First-principles data

monoclinic As5InPt3 [P21/c, No. 14] by r2SCAN+rVV10 -> calculated band gap 0.00 eV
hexagonal B3BaIr5 [P-6m2, No. 187] by r2SCAN -> calculated band gap 0.00 eV
tetragonal CuGa3P2S2 [P-4m2, No. 115] by HSE06 -> calculated band gap 1.92 eV
monoclinic BaIn2O6Ru [C2/m, No. 12] by r2SCAN -> calculated band gap 0.33 eV
Bi2Mn2O3Se2 [I4/mmm] by HSE06 -> calculated band gap 0.72 eV
rhombohedral MgN4W2 [R-3m, No. 166] by HSE06 -> calculated band gap 2.07 eV
monoclinic Mg2O4S2 [P21/c, No. 14] by r2SCAN+rVV10 -> calculated band gap 4.54 eV
tetragonal Ba3N4Zn3 [P4/mmm, No. 123] by r2SCAN -> calculated band gap 0.00 eV
rhombohedral AlNSn [R-3m, No. 166] by r2SCAN+rVV10 -> calculated band gap 0.00 eV
orthorhombic O6Pb2Ti [Pbcn, No. 60] by r2SCAN+rVV10 -> calculated band gap 1.24 eV
triclinic Ag4CaMgO4 [P-1, No. 2] by r2SCAN -> calculated band gap 0.00 eV
BeAs2O6 [P-31m] by HSE06 -> calculated band gap 4.95 eV
tetragonal Al2GaO12V3 [I-4, No. 82] by HSE06 -> calculated band gap 5.17 eV
orthorhombic Br3HMn4Te2 [P2221, No. 17] by r2SCAN+rVV10 -> calculated band gap 0.16 eV
monoclinic Co2Li3N6YZr2 [Cm, No. 8] by HSE06 -> calculated band gap 1.72 eV
tetragonal F16Li3SnY3 [P-4, No. 81] by G0W0 with spin-orbit coupling -> calculated band gap 10.02 eV
Au2Bi [Fd-3m] by r2SCAN -> calculated band gap 0.00 eV [measured: band gap 0 eV (a metal, no gap)]
Fe2Ga2Te5 [R-3m] by r2SCAN -> calculated band gap 0.00 eV
BrF5 [Cmc21] by r2SCAN+rVV10 -> calculated band gap 4.12 eV
monoclinic BeCu3O5Zn [Cm, No. 8] by r2SCAN+U -> calculated band gap 1.14 eV
monoclinic GePdS3 [C2/m, No. 12] by rev-vdW-DF2 -> calculated band gap 1.06 eV
Rb2HfW3O12 [R-3m] by r2SCAN+rVV10 -> calculated band gap 2.99 eV
triclinic Cd5F4H6O8Pb [P1, No. 1] by HSE06 -> calculated band gap 2.37 eV
Mn4RhIr [P4/mmm] by r2SCAN -> calculated band gap 0.00 eV
Pd3Sc2S6 [C2/m] by HSE06 with spin-orbit coupling -> calculated band gap 0.85 eV
trigonal Mg8O9V [P-3m1, No. 164] by r2SCAN+U -> calculated band gap 2.46 eV
Cs2KOsO6 [Pmn21] by HSE06 -> calculated band gap 2.83 eV
rhombohedral AlN5Si3 [R3m, No. 160] by r2SCAN -> calculated band gap 2.81 eV
rhombohedral B2O6SrZr [R-3, No. 148] by HSE06 -> calculated band gap 6.50 eV
triclinic S6Sb2Si3 [P-1, No. 2] by DD-RSH-CAM with spin-orbit coupling -> calculated band gap 1.69 eV
orthorhombic F6Hg2Pb [Cmce, No. 64] by HSE06 -> calculated band gap 2.75 eV
rhombohedral FeO3V [R-3, No. 148] by HSE06 -> calculated band gap 1.65 eV